1. stibnite Sb2S3 (Pnma), Ge on S's site, on the 4c site with 3 Sb neighbours at a mean 2.75 Å: DD-RSH-CAM (2+/4+) transition level above the valence band 0.69 eV, (2+/4+) transition level below the conduction band 1.12 eV, (0/2+) transition level above the valence band 0.99 eV, (0/2+) transition level below the conduction band 0.83 eV, (2-/0) transition level above the valence band 1.27 eV, (2-/0) transition level below the conduction band 0.55 eV
2. amorphous As2Se3, one triplet O2 molecule, at one cell's bottleneck, centred 2.22 Å from the nearest atom of the undisturbed glass, closest contact O to As 2.83 Å: PBE0-D3(BJ) on r2SCAN+rVV10 geometries (remark: not checked against measurements; a learned potential made the glass; the search can miss sites where the gas takes an electron or reacts; what the saddle joins is unconfirmed; one of the path's saddles is unconfirmed, so the barrier may be too low; the top is approximate, as no saddle converged) permeation energy barrier ΔE_perm (top of the easiest pathway through the glass, with the free gas as zero) 0.69 eV, migration energy Em (deepest site to the peak of the lowest-barrier path across the glass) 0.85 eV
3. atomic N adsorbed on GaN(10-10), with one NH2 on each top Ga and one H on each top N, adsorbate density 1.01 nm^-2: r2SCAN+rVV10 (remark: not checked against measurements; at best metastable, as a reacted form is lower in r2SCAN+rVV10) Ead (negative values indicate attraction to the surface) -1.26 eV, Ead referenced to 0.5 N2 3.54 eV
4. Cl2-induced oxidation in water of the Si–Ge linkage in a SiH2(GeH3)–GeH3 cluster representing SiGe, etchant conc. 1 M, single-step oxidation, 3 added explicit H₂O: ωB97M-V/SMD//B3LYP-D4 (remark: this method missed its lab check; ωB97M-V's barriers for Ge and SiGe are far above those from measured etch rates) activation free energy at 25 °C (largest rise from the reactants or any earlier minimum) 106.9 kJ mol⁻¹, log₁₀(k_TST/s⁻¹) per bond (25 °C, [etchant] = 1 M) -5.9, common logarithm of the per-bond second-order rate constant k2 in L mol⁻¹ s⁻¹ (Eyring theory, 25 °C, infinite dilution) -5.9